{"formula": "monoclinic B5As3Sb2", "sg": "C2", "case": "(100) face, film 7.8 angstroms in thickness", "xc": "r²SCAN", "ionization energy [eV]": 5.30}
{"formula": "RbMgCrBr6", "case": "(11-20)-oriented slab, t ≈ 10 Å, outermost Br atoms replaced with Cl", "xc": "WC", "ionization energy [eV]": 5.96}
{"formula": "orthorhombic Li2SrAsH", "sg": "Cmcm", "case": "(100) face, film 6.3 angstroms in thickness", "xc": "r²SCAN", "ionization energy [eV]": 3.99}
{"formula": "monoclinic ScCuSSe", "sg": "C2/m", "case": "(001) face, film 11.7 angstroms in thickness", "xc": "GGA-PBEsol", "ionization energy [eV]": 4.79}
{"formula": "monoclinic W2SnS4Se2", "sg": "Cm", "case": "two-dimensional structure, layer number N = 1", "xc": "HSE06@PBE", "remark": "doubtful", "ionization energy [eV]": 5.74}
{"formula": "orthorhombic Cd2HgSe2Te", "sg": "Imm2", "case": "(010) face, film 11.1 angstroms in thickness", "xc": "HSE06", "ionization energy [eV]": 5.78}
{"formula": "hexagonal MgO", "sg": "P6_3mc", "case": "(11-20) face, film 4.9 angstroms in thickness", "xc": "SCAN", "ionization energy [eV]": 5.58, "measured": "MgO (Fm-3m): ionisation energy 6.7 eV (MIES)"}
{"formula": "tetragonal Na2MgSnSe4", "sg": "I-4", "case": "(100) face, film 13.8 angstroms in thickness", "xc": "HISS", "ionization energy [eV]": 6.75}
{"formula": "rhombohedral GeP", "sg": "R3m", "case": "two-dimensional structure, thickness of 3 layers", "xc": "r²SCAN", "remark": "doubtful", "ionization energy [eV]": 5.10}
{"formula": "tetragonal Mg2Zn3S4Se", "sg": "I-4m2", "case": "(100) face, film 3.9 angstroms in thickness", "xc": "GGA-PBEsol", "ionization energy [eV]": 6.11}
{"formula": "Sn2HfF8", "case": "two-dimensional structure", "xc": "HISS", "ionization energy [eV]": 7.59}
{"formula": "tetragonal Bi2O2BrI", "sg": "P4mm", "case": "two-dimensional structure, thickness of 2 layers", "xc": "PBEsol+D3(BJ)", "remark": "doubtful", "ionization energy [eV]": 6.52}
{"formula": "rhombohedral BSe", "sg": "R-3m", "case": "two-dimensional structure, layer number N = 1", "xc": "r²SCAN+rVV10", "ionization energy [eV]": 5.93}
{"formula": "monoclinic Ca2Ta2O7", "sg": "C2/m", "case": "(110) face, film 10.9 angstroms in thickness", "xc": "HSE06", "ionization energy [eV]": 7.58}
{"formula": "tetragonal ThP2S6", "sg": "P4_2/m", "case": "(101) face, film 11.3 angstroms in thickness", "xc": "HISS", "ionization energy [eV]": 7.41}
{"formula": "MgHg4STe4", "sg": "Imm2", "case": "(100) surface, 9.1 Å film", "xc": "optB86b-vdW", "ionization energy [eV]": 5.18}
{"formula": "orthorhombic Li2S", "sg": "Pnma", "case": "(010) face, film 7.5 angstroms in thickness", "xc": "HSE06", "ionization energy [eV]": 5.37}
{"formula": "CuGa2AsTe2", "case": "(100) film, about 10 Å thick (on the ordered crystal's own axes)", "xc": "GGA-PBEsol", "ionization energy [eV]": 4.14}
{"formula": "orthorhombic WSTe", "sg": "Pmma", "case": "two-dimensional structure, thickness of 2 layers", "xc": "TASK", "ionization energy [eV]": 4.85}
{"formula": "CaO3", "case": "(010) film, about 9 Å thick", "xc": "LDA", "ionization energy [eV]": 5.23}
{"formula": "Cs2ZrCl6", "sg": "Fm-3m", "case": "(110) surface, 14.6 Å film", "xc": "r²SCAN", "ionization energy [eV]": 7.53}
{"formula": "monoclinic YHSe2", "sg": "P2_1/m", "case": "two-dimensional structure, thickness of 2 layers", "xc": "HLE17", "ionization energy [eV]": 7.49}
{"formula": "Ba2SeTe", "sg": "Pmmn", "case": "(010) surface, 6.8 Å film", "xc": "SCAN+rVV10", "ionization energy [eV]": 4.39}
{"formula": "InAl2As3", "sg": "Cmc21", "case": "(100) surface, 12.3 Å film", "xc": "HSE12s", "ionization energy [eV]": 5.86}